* Ca2FeTeCl4 in P-3m1, #164: r2SCAN+U+rVV10 V/N 28 Å^3/atom
* alpha-AlPO4: HSE06 magnetization M 0.0 μB per atom
* CaTa2O6 in P2_1/c, #14: PBE magnetization M 0.0 μB per atom
* Cu2Sc3F15 in P2/m, #10: r2SCAN volumetric mass density 2.93 g/cm^3, formation energy ΔE_cp relative to the most competing phases 29 meV per atom, atomization energy per atom 4.83 eV per atom
* Fe2VF6 in P42/mnm: r2SCAN+U magnetization M 0.0 μB per atom
* PoSe2 in C2/m, #12: r2SCAN+D4 E_form -0.1 eV per atom
* WTeSe in Pm, #6, start: r²SCAN: G0W0 from r2SCAN minimum direct G0W0 band gap (r2SCAN starting point) 1.62 eV, ΔE_g (direct minus fundamental, G0W0 from r²SCAN) 0.29 eV
* BaPtAs in P2_13, #198: r2SCAN E_form -1.2 eV per atom
* TiF3 in C2/c, #15: r2SCAN+U maximum local magnetic moment 0.72 μB, magnetisation μ_0M 0.21 T, E(lowest non-FM order) − E(FM) 3 meV per magnetic atom
* La2PtGe6 in Amm2, #38: r2SCAN V/N 22 Å^3/atom
* BaNi2Ge2 in Pnma, #62: r2SCAN+rVV10 magnetization M 0.0 μB per atom
* Au2O3 in Fdd2, #43: HSE06 calculated minimum direct band gap 2.90 eV, calculated band gap with SOC 2.59 eV, volumetric mass density 11.04 g/cm^3, formation energy ΔE_cp relative to the most competing phases 81 meV per atom; vs experiment: density 11.33 g/cm³
* MnF2 in Pbcn: r2SCAN+rVV10 E_form -2.9 eV per atom; vs experiment: MnF2 (P42/mnm): formation enthalpy -2.75 eV/atom (298 K)
* FeCrTiS4 in Imma, #74: r2SCAN calculated VBM–CBM gap 0.0 eV
* LaLuAl4 in F-43m, #216: r2SCAN G 45.7 GPa, modulus of elasticity in tension 114 GPa
* NiTeO3·H2O in P21: r2SCAN+U magnetization M 0.0 μB per atom